compound  symmetry  case  theory  ΔEc relative to CdTe (HSE06) [eV]  hole barrier height Φh from CdTe (HSE06) [eV]  lower of the HSE06 electron and hole injection barriers from CdTe [eV]
Cs2Zn3SnP4  Ibam  (120) surface, against: CdTe  band alignment (HSE06, as a correction to r²SCAN+rVV10)  0.89  -1.51  -1.51
ZnMnO3  R-3  (01-12) surface, against: CdTe  band alignment (HSE06, as a correction to r²SCAN+rVV10)  0.08  1.73  0.08